Q: What does time-dependent r2SCAN give for RhIr$_{4}$ [No. 71]?
A: The energy loss at the strongest EEL peak by time-dependent density functional theory is 34.0 eV.

Task: estimate the HSE06 result for CaMnSiS4 [Ama2].
Answer: calculated smallest valence-to-conduction band separation at the same k-point 3.61 eV

Task: estimate the HSE06 result for InBr3 [Fddd].
Answer: calculated electronic band gap 3.72 eV

Task: estimate the r2SCAN+rVV10 result for a (212) slab of Cd$_{2}$ZnTe$_{3}$ [No. 131].
Answer: γ$_{surf}$ 0.21 J/m^2

Q: What does isotropic Eliashberg theory in r2SCAN give for Ca$_{3}$B$_{7}$C$_{13}$ [No. 25] (spin-orbit: if heavy)?
A: The isotropic Migdal–Eliashberg critical temperature is 31.1 K.

Task: estimate the r2SCAN+rVV10 result for a (331) slab of zincblende MgTe (remark: may be polar).
Answer: γ$_{surf}$ 0.65 J/m^2

Task: estimate the HSE06 result for Bi$_{2}$OI$_{4}$ [No. 2].
Answer: calculated electronic band gap 1.66 eV

Q: What does r2SCAN+DMFT at 600 K with a fixed double counting, paramagnetic, with an assumed rate for phonons give for Sc$_{4}$Co$_{2}$Cd$_{2}$In$_{3}$ [No. 10] (remark: with mostly assumed scattering)?
A: The DMFT-calculated specific electrical resistance at 600 K is 44 uOhm cm and the paramagnetic-state thermoelectric power at 600 K from dynamical mean-field theory is -4 uV/K.

Q: What does r2SCAN+rVV10 give for Rb$_{2}$CdGeS$_{4}$ [No. 29]?
A: The density is 3.65 g/cc, the ΔE vs. competing phases is 21 meV per atom and the cohesive energy E$_{c}$ is 3.44 eV/atom.

Q: What does r2SCAN give for Co$_{3}$Ir [No. 221]?
A: The calculated electronic band gap is 0.00 eV.

Q: What does HSE06 give for KAlO$_{2}$ [No. 33] (temperature: 300)?
A: The κ$_{L}$ along c at 300 K (HSE06, phonon BTE) is 2.60 W/(m K).

Q: What does HSE06 give for PbSnGe$_{2}$Te$_{4}$ [No. 160]?
A: The formation enthalpy is -0.19 eV/atom.

Task: estimate the r2SCAN result for Ra3GaN3 [Pnma].
Answer: G-modulus 14 GPa and Young's modulus (Y) 36 GPa

Task: estimate the r2SCAN result for HfZrC [C2/m].
Answer: formation enthalpy -0.72 eV/atom

Task: estimate the r2SCAN+rVV10 result for Sc$_{2}$TcCo [No. 225].
Answer: G-modulus 52 GPa and Young's modulus (Y) 136 GPa

Task: estimate the r2SCAN result for Hf₂YSrN₄ [Imma].
Answer: optical transmission window width above the lowest-energy plasmon 0.73 eV, bandwidth of hyperbolic dispersion 0.00 eV, C* 25, L* 39, CIELAB red–green component -8 and b* -24

Q: What does r2SCAN+rVV10 give for a (010) slab of Mg$_{2}$HgTe$_{3}$ [No. 9]?
A: The ionization potential (IP) is 5.86 eV.

Q: What does r2SCAN give for a (110) slab of Nb$_{3}$P [No. 82]?
A: The workfunction is 3.51 eV.

Q: What does G₀W₀@r2SCAN (with r2SCAN's spin-orbit coupling added) give for La$_{3}$CI$_{6}$ [No. 2]?
A: The calculated lowest direct energy gap at the G0W0 level including spin–orbit interaction is 1.42 eV and the calculated energy of the minimum direct gap above E$_{g}$ in G₀W₀ with SO coupling is 0.00 eV.

Task: estimate the Meep, on r2SCAN+U with the gap of HSE06 result for NiV$_{2}$O$_{6}$ [No. 12] (gap: HSE06, wavelength: 193, period: 100, width: 30, height: 180).
Answer: WGP ER (λ = 193 nm) 52.0 dB and wire grid polarizer transmission (193 nm) 22 %

Q: What does Meep, on r2SCAN give for Tc$_{3}$O$_{8}$ [No. 123]?
A: The WGP ER (λ = 365 nm) is 18.7 dB and the wire grid polarizer transmission (365 nm) is 67 %.

Task: estimate the r2SCAN result for NaLi3Cu2Sn2 [R3m].
Answer: density 5.13 g/cc, ΔE vs. competing phases 57 meV per atom, cohesive energy E$_{c}$ 2.76 eV/atom and electronic density of states at the Fermi level N(E$_{F}$) 0.29 per eV per atom

Task: estimate the PBEsol result for Sc$_{7}$ZrO$_{4}$ [No. 160].
Answer: density 4.28 g/cc, ΔE vs. competing phases 73 meV per atom and electronic density of states at the Fermi level N(E$_{F}$) 0.31 per eV per atom

Task: estimate the r2SCAN result for CuRhSe$_{4}$ [No. 14].
Answer: density 7.09 g/cc, ΔE vs. competing phases 5 meV per atom, cohesive energy E$_{c}$ 3.58 eV/atom and electronic density of states at the Fermi level N(E$_{F}$) 0.31 per eV per atom

Task: estimate the r2SCAN result for NbMo [No. 221].
Answer: transport spin polarization (negative if minority spins dominate) 0.00 %, ħω_p (minimum over directions) 8.41 eV, maximum plasma frequency over all directions 8.41 eV, electron mean free path–resistivity product λρ_0 6.5 10⁻¹⁶ Ω m², ρλ along the best axis 6.5 10⁻¹⁶ Ω m² and ρλ figure of merit along the least favorable axis 6.5 10⁻¹⁶ Ω m²

Q: What does r2SCAN give for Th$_{2}$Ni$_{2}$InBi [No. 122]?
A: The G-modulus is 47 GPa and the Young's modulus (Y) is 121 GPa.

Task: estimate the r2SCAN+U result for WMoO$_{4}$ [No. 113].
Answer: phonon mean free path at 50% cumulative lattice thermal conductivity at 300 K (BTE, r2SCAN+U) 144.0 nm and Γ$_{4ph}$/Γ$_{total}$ of heat-carrying phonons at 300 K (r2SCAN+U, BTE) 2.5 %

Q: What does r2SCAN+rVV10 give for a (107) slab of Tl$_{2}$PbBi$_{2}$ [No. 107] (remark: perhaps lowered by a distortion)?
A: The γ$_{surf}$ is 0.38 J/m^2.

Q: What does r2SCAN+rVV10 give for BaScSi [P4/nmm]?
A: The K$_{0}$ is 41 GPa.

Task: estimate the r2SCAN result for W$_{2}$ReB$_{6}$ [No. 63].
Answer: net spin moment 0.00 μ_B/atom

Task: estimate the HSE06 result for YAg2Zn2GaTe2O12 [I41/acd].
Answer: calculated electronic band gap 2.18 eV

Q: What does AMSET without the carriers' screening of phonons (r2SCAN's bands fitted to HSE06's, without spin-orbit coupling) give for NaSrHgBi [P42/mmc] (temperature: 300, bands: hse06, carriers: holes, doping: 19)?
A: The hole mobility at 300 K (AMSET) is 210 cm²/(V s), the second-best-axis μ$_{p}$ at 300 K computed with AMSET is 300 cm²/(V s), the polar optical phonon (POP) fraction of intrinsic hole scattering at 300 K is 95 %, the inverse hole lifetime due to polar phonons in the impurity-free crystal at 300 K is 36.9 per ps, the hole drift mobility μ computed using AMSET at a carrier density of 10¹⁹ cm⁻³ and 300 K is 161 cm²/(V s) and the AMSET electrical conductivity at 300 K for a hole concentration of 10¹⁹ cm⁻³ is 257 S/cm.